At the r2SCAN level, Rb$_2$SiF$_6$ in Fm$\bar{3}$m shows a mean electron mass of 0.54 m_e.
At the r2SCAN level, Mg5NiZn4 in P4/mmm shows a states at the Fermi level of 0.31 per eV per atom.
According to r2SCAN, NaTbF$_4$ in I4$_1$/amd has an electron mass (in the ab plane) of 0.55 m_e and an electron mass (along c) of 0.56 m_e.
At the r2SCAN level, PrAsS in Pnma shows a states at the Fermi level per eV per atom of its element (Pr 5d) of 0.003, a states at the Fermi level per eV per atom of its element (As 4s) of 0.002, a states at the Fermi level per eV per atom of its element (As 4p) of 0.005 and a states at the Fermi level per eV per atom of its element (S 3p) of 0.001.
At the r2SCAN level, YPt$_2$Zn$_2$ in I4/mmm shows a states at Fermi level with spin-orbit coupling of 0.41 per eV per atom and a cohesive energy with spin-orbit coupling of 4.33 eV/atom.
At the r2SCAN+U level, MnHfV$_2$O$_6$ in P1 shows a gap slope with pressure of -10.2 meV/GPa, a calculated gap slope with log volume of 1.91 eV, a calculated least direct gap slope with log volume of 1.90 eV, a log moment slope with log volume of 0.19 and a hydrostatic bulk modulus of 187 GPa.
At the r2SCAN+rVV10 level, SnSiSe$_4$ in P$\bar{4}$2c shows an energy above hull of 33 meV/atom, a cohesive energy of 3.62 eV/atom, a density of 4.62 g/cm³ and a formation energy with spin-orbit coupling of -0.438 eV/atom.
At the r2SCAN+rVV10 level, Ag$_2$Al$_2$TeSe$_3$ in C2 shows a volume of 25.7 Å³/atom.
According to r2SCAN, Mo$_4$GaGeC$_2$ in P$\bar{6}$m2 has a nearest neighbours (Mo–C) of 2.11 Å, a nearest neighbours (Mo–Ge) of 2.68 Å and a nearest neighbours (Mo–Ga) of 2.77 Å.
At the r2SCAN+rVV10 shifted to the HSE06 gap level, C20H32Cl2CuN4O12 in P-1 shows a refractive index at 589 nm (at 3° from a) of 1.55, a refractive index at 589 nm (at 31° from c) of 1.78 and a refractive index at 589 nm (at 23° from b) of 2.42.
According to r2SCAN, La$_2$PdIn$_2$ in C2/m has a states at the Fermi level of 0.66 per eV per atom.
According to r2SCAN+rVV10, TaMo$_2$Te$_4$Se$_2$ in R3m has a mean Bader basin volume (Ta) of 14.2 Å³, a mean Bader basin volume (Mo) of 16.0 Å³, a mean Bader basin volume (Te) of 29.9 Å³ and a mean Bader basin volume (Se) of 27.2 Å³.